formula  symmetry  case  functional  remark  result
pristine (100) face of TiN  -  ordered monolayer of the phosphonic acid C4H11O3P (R-PO(OH)2 → RPO3* + H2, R = butyl), coverage 3.2 molecules nm⁻², 2 per surface cell  rev-vdW-DF2  -  number of gauche dihedrals in the tail chains 0 per cell; average number of bonds anchoring the adsorbate to the surface 3 per molecule; average O–Ti bond length (molecule–surface) 2.02 Å
Be-substituted rocksalt MgO (1 Be_Mg per 16-f.u. cell)  -  (001) film clamped to the lattice of VN, space group Cm, pseudocubic axes a ≤ b, single domain at 0 K and fixed strain  DFT-LDA  the same calculation in r2SCAN+rVV10 missed its lab check; r2SCAN+rVV10 misses the rise in permittivity seen in real (Be,Mg)O films  average static permittivity ⟨εs⟩ 11.3; static dielectric constant εs normal to the film plane 12.7; static κ along the a axis 10.5; static κ along the b axis 10.5; static relative permittivity along the c axis 12.7
Cl_O defect in a-In-Ga-Zn-O with a cation ratio of In:Ga:Zn = 2:1:1  -  site: O, original coordination: 2 Zn (1.99, 2.02 Å) + 2 In (2.15, 2.17 Å), Fermi level: CBM, reference states: ½Cl2 and ½O2  HSE  a learned potential made the glass; not checked against measurements; one site in one model; includes a lasting rearrangement of the glass  energy of formation for charge state -1 2.62 eV
Si dangling bond back-bonded to three C atoms near the interface of SiO2 on the polar (0001) and (000-1) faces of 4H-SiC  -  0.8 Å into the 4H-SiC from interface 1, the Si face, (0001), of 4H-SiC against SiO2, total charge 0, reaction: Si• + HF → Si-F + H  r²SCAN+rVV10 + transition-state theory with a kT/h prefactor  one path at one site in one model; the released atom ends up bonded, not free; more than one step, with one saddle converged; not checked against measurements  log₁₀ of the forward reaction rate (s⁻¹) including zero-point energy at 125 °C 1.1; log₁₀ of the forward reaction rate (s⁻¹) including zero-point energy at 400 °C 6.2; decadic logarithm of the ZPVE-corrected rate constant of the reverse reaction in s⁻¹ at 125 °C -22.2; decadic logarithm of the ZPVE-corrected rate constant of the reverse reaction in s⁻¹ at 400 °C -7.6
one Al atom on free-standing pristine monolayer 1T-PtS2  -  -  r²SCAN+rVV10  not checked against measurements; a trap on the path costs more to leave  energy barrier for passing through the monolayer from the landing site 0.09 eV
N on O's site in amorphous InGaZnO4 of low density (4.75 g/cm³)  -  at an O site originally bonded to In at 2.11 Å, In at 2.14 Å, In at 2.26 Å  HSE  a learned potential made the glass; not checked against measurements, and a related check on crystals missed; the RPA puts such levels lower in energy; one site in one model  trap depth Ec − Et (+/-) 0.85 eV
B–Tl pair (neutral atoms, isolated)  -  lowest state found, referenced to the free atoms  scalar-relativistic PBE0  not checked against measurements; lacks spin-orbit coupling, which matters here  two-body interaction energy at 0.8 Å separation 137.2 eV; two-body interaction energy at 0.9 Å separation 84.80 eV; two-body interaction energy at 1 Å separation 53.67 eV; two-body interaction energy at 1.1 Å separation 34.44 eV; two-body interaction energy at 1.2 Å separation 22.11 eV; two-body interaction energy at 1.3 Å separation 13.99 eV
rhodium monosilicide  P213, No. 198  Si randomly substituted for Rh, concentration 12% on the rhodium sublattice, 6.2 per 100 sites overall  LDA on PBEsol geometries  the lattice partly rebuilt itself on relaxing; a cell changed shape, which a film might not allow; not fully relaxed  g(EF), electronic density of states per atom at the Fermi level 0.32 states/(eV atom)
additional N atom in a-WSi2  -  neglecting quantum-mechanical tunneling, mean for the set of cells  r²SCAN + harmonic transition-state theory  not checked against measurements; for H in metallic glasses such barriers are mostly above the measured ones; a learned potential made the glass; may be off by several orders of magnitude  log₁₀[D(25 °C)/(m²/s)] -44.1; log₁₀[D(100 °C)/(m²/s)] -36.6; log₁₀[D(400 °C)/(m²/s)] -23.3
gaseous ZnEt(tBu)  -  name: (tert-butyl)(ethyl)zinc  ωB97M-V//ωB97X-D3(BJ)  not checked against measurements  IP_ad 7.60 eV
F–Ca pair (neutral atoms, isolated)  -  spin-polarized (unrestricted), lowest state found  scalar-relativistic r²SCAN  spin-contaminated, so the true ground state's may differ  number of excess majority-spin electrons at a distance of 0.6 Å 1
silanol-terminated SiO2(101) in the α-cristobalite structure, αOH = 4.9 OH/nm² (single silanols only)  -  reaction O-MoCl4* + N2H4 → O-MoCl3(NHNH2)* + HCl (co-reactant's ligand exchange; following O-H* + MoCl5 → O-MoCl4* + HCl; the grafted Mo is bonded to one O of the surface), 1.63 nm² surface cell  transition-state theory on HSE06-D3(BJ)//r²SCAN+rVV10  r2SCAN+rVV10 missed its lab check on barriers; a lower path may exist  log rate (base 10, s⁻¹ per free site) with the gas at 1 Torr as the initial state, at 400 °C 1.4; lg(k/s⁻¹), adsorbed state → TS, at 100 °C -5.7; lg(k/s⁻¹), adsorbed state → TS, at 200 °C -1.9; lg(k/s⁻¹), adsorbed state → TS, at 300 °C 0.6; lg(k/s⁻¹), adsorbed state → TS, at 400 °C 2.3
otherwise clean GaN(11-20)  -  reaction OH* → O* + H* (decomposition of an adsorbed fragment; the group's H moves to a surface N atom that is three or more bonds from its site, and its O atom bonds to a surface Ga atom that is two bonds from its site) at two bonded surface atoms (Ga-OH and N-H), 1.14 nm² supercell  r²SCAN+rVV10  charges from the smooth valence density  Bader charge on the reacting N atom in the transition state -1.55 e; Bader charge on the reacting Ga atom in the transition state 1.61 e; Bader charge on the reacting O atom in the transition state -1.23 e; Bader charge on the reacting H atom in the transition state 0.55 e
OH-terminated m-HfO2(-111) (terminal OH: 2.3 nm⁻², bridging OH: 2.3 nm⁻²)  -  N atom (bonded to 2 C and Si, and to Hf of the surface) of intact adsorbed SiH(NMe2)3, adsorbed at a surface density of 0.76 × 10¹⁴ per cm²  r²SCAN ΔSCF on r²SCAN+rVV10 geometries  not checked against measurements  N 1s core-level shift relative to N bonded to 2 C and Si in gas-phase SiH(NMe2)3 0.32 eV; initial-state contribution to ΔEB(N 1s), referenced to the N site with one Si and 2 C neighbors in HSi[N(CH3)2]3(g) 1.71 eV; final-state (screening) part of the N 1s shift (relative to N bonded to 2 C and Si in gaseous SiH(NMe2)3) -1.39 eV
peroxide center from intrinsic hole trapping (q = +2) in amorphous indium-gallium-zinc oxide with a metal atom ratio of 5:1:6  -  on atoms within a few Å of an O site at the top of the valence band, originally bonded to Ga at 1.88 Å, Zn at 2.00 Å, In at 2.15 Å, Zn at 2.17 Å, Fermi level at the conduction band minimum, against the perfect film  r²SCAN  a learned potential made the glass; not checked against measurements, and a related check on crystals missed; one site in one model; includes a lasting rearrangement of the glass; the holes would rather be in the valence band  energy of formation for charge state +2 2.25 eV
splitting of surface-bound N2H4 into surface-bound NH2NH and H on the ruthenium (0001) surface already carrying 1.3 ethylcyclopentadienyl ligands per square nanometer  -  surface cell area 1.59 nm²  RPBE//rev-vdW-DF2  the clean surface's cell may differ in width  TS energy shift, covered minus clean surface, gas-referenced 0.41 eV
gas-phase dissociation GeCl3(OiPr)⁻ → GeCl3 + OiPr⁻  -  -  ωB97M-V//ωB97X-D3(BJ)  not checked against measurements  dissociation energy (T = 0 K) 3.60 eV
clean Si(001)-2×1 with one Sb atom at the nearest top-layer site of the same type, not bonded to the site  -  reaction PH3(g) → PH2* + H* (dissociative adsorption) at the two atoms of one dimer (bare Si and bare Si), 2.36 nm² surface cell  r²SCAN+rVV10  not checked against measurements  E(product) − E(separated reactants) -2.44 eV
the reaction Zn(C2H5)(acac)* → Zn(acac)* + C2H5* on Cu(111)  -  acac: acetylacetonate  optB88-vdW//rev-vdW-DF2  this method puts whole depositions too far uphill  surface reaction energy ΔE, each adsorbate in its own cell 0.15 eV
the reaction CH2CH* → CH2* + CH* on Al-terminated Al3Ti(110)  -  -  harmonic transition-state theory on rev-vdW-DF2  this method missed its lab check on barriers  log10(k1/s⁻¹), forward step, T = 200 °C 4.3; log10(k1/s⁻¹), forward step, T = 300 °C 5.8; log10(k1/s⁻¹), forward step, T = 400 °C 7.0; log10 of the backward rate constant in site⁻¹ s⁻¹ at 300 °C and unit coverages 3.9
Ge vacancy near the interface of pseudomorphic Si0.5Ge0.5 on Si(001)  -  0.7 Å into Si0.5Ge0.5 from interface no. 1, site having 1 Ge and 3 Si atoms as bonding partners  TASK  one site in one model; shallow levels aren't counted; a nearby site is lower; a lower state of another sort isn't counted; includes a wider rearrangement of the stack  lowest-energy charge state with the Fermi level at the Si0.5Ge0.5 valence band edge 0.00 e; q(EF = E_CBM), Si0.5Ge0.5 -2 e
molybdenum  Im-3m, No. 229  unsupported (100) film with a thickness of 2.37 nm, made, 15-atomic-layer-thick film  PBEsol on rescaled r²SCAN geometries  -  g(EF), electronic density of states per atom at the Fermi level 0.650 states/(eV atom)
zincblende Si0.5Ge0.5  -  O_i-P_Ge associate, chemically ordered alloy, most stable configuration at every charge state  HSE  not checked against measurements  formation energy relative to the unstrained crystal at -1.5% hydrostatic volume strain, charge -1, Fermi energy at the valence band edge -8 meV; formation energy relative to the unstrained crystal at +1.5% hydrostatic volume strain, charge -1, Fermi energy at the valence band edge 5 meV; formation energy shift for q = -1 at EF = EV under -2% in-plane biaxial strain on (001), energetically preferred orientation -199 meV; E_form(ε = -1%) − E_form(ε = 0), uniaxial σ ∥ [110], q = -1, EF = EV, lowest-energy orientation -110 meV; E_form(ε = +1%) − E_form(ε = 0), uniaxial σ ∥ [110], q = -1, EF = EV, lowest-energy orientation -53 meV
slab model of the tetragonal Hf0.5Zr0.5O2 (112) surface (P42/nmc, free-standing, 8 cation layers)  -  Miller indices referred to a 3.6 × 3.6 × 5.2 Å cell, alternating Hf and Zr planes, 1 O adsorbed as peroxide per 37 Å² cell on each surface  r²SCAN+rVV10  not checked against measurements; rough, as the bare film leaves this phase  ΔE per O added as peroxide (from bare film + O2, ΔE < 0 favourable) -0.167 eV
F-terminated amorphous Al2O3 (7.2 F nm⁻²)  -  MoO2Cl2 adsorbed on a full inhibitor layer of aniline (bound by aniline → aniline*; 0.9 per nm²), 1.11 nm² supercell  r²SCAN+rVV10  one patch of a glass that a learned potential made; the slab has a lower form  shortest distance from the molecule's Mo to the surface's F 2.32 Å; shortest distance from the molecule's O to the surface's Al 1.96 Å; z(Mo, precursor) − z(top heavy atom, undisturbed layer) -0.6 Å; net Bader charge of the adsorbed molecule -0.03 e
one N atom replacing one O atom in amorphous In-Zn oxide (In:Zn atomic ratio 1:2)  -  O site, originally CN = 4 with r(Zn–O) = 1.96, 2.03 Å and r(In–O) = 2.06, 2.46 Å  r²SCAN  a learned potential made the glass; not checked against measurements, and a related check on crystals missed; the RPA puts such levels lower in energy; one site in one model  trap depth Ec − Et (+/-) 0.43 eV
GaN, layered hexagonal, buckling suppressed by constraint, Hf dopant on 12.5% and compensating V_cation on 4.17% of cation sites  -  σ = 0, single SQS configuration, Ga40Hf6N48  HSE06 on r²SCAN+rVV10 geometries  not checked against measurements  ΔEv relative to wurtzite (anion alignment) 0.07 eV; shift of the conduction band minimum from its wurtzite-phase value, referenced to the anions -0.02 eV
amorphous oxide of In and Ga in the atomic ratio 3:1  -  Ga atom (bonded to 4 O; 3.74 Å from the defect) at an O vacancy holding one H (charge -1; as H on metal; the missing O was bonded to 3 In and 1 Ga; nearest metals Ga at 1.3 Å, In at 1.7 Å, In at 2.6 Å, In at 2.6 Å and In at 3.7 Å)  HSE06 on r²SCAN geometries  such values missed their lab check; a learned potential made the glass; metals trap two of the electrons, and in HSE06 such forms are almost never as stable as charge +1  NQCC C_Q for Ga-71 22.1 MHz
W(110)-(2×1)-O (0.5 ML, threefold hollow sites)  -  reaction BuSH → SBu* + H* (by S-H scission, on the surface's metal atoms; BuSH = butanethiol), 1.13 nm² supercell  optB88-vdW//r²SCAN+rVV10  not checked against measurements  ΔE, separated reactants → adsorbed products, annealed surface -2.34 eV
iridium  Fm-3m, No. 225  lithium on the iridium sublattice at the γus configuration for (111) slip by 1/6[11-2]  PBEsol on r²SCAN geometries  not checked against measurements  segregation energy at the site closest to the fault plane (negative = bound) -0.130 eV
the gas-phase dissociative electron attachment e⁻ + Zr(MeCp)2Me(OMe) → Zr(MeCp)Me(OMe)⁻ + MeCp  -  -  r²SCAN-D4//ωB97X-D3(BJ)  not checked against measurements  thermochemical threshold at 0 K 3.54 eV
amorphous oxide of In and Ga in the atomic ratio 2:1  -  O atom (bonded to 2 In and 1 Ga; 2.92 Å from the defect) at an O vacancy holding one H (charge +1; as H on metal; the missing O was bonded to 2 In and 1 Ga; nearest metals In at 1.9 Å, In at 2.1 Å, Ga at 2.6 Å, Ga at 3.1 Å and Ga at 3.3 Å)  HSE06 on r²SCAN geometries  such values missed their lab check; a learned potential made the glass  C_Q (e²qQ/h) of ¹⁷O 5.65 MHz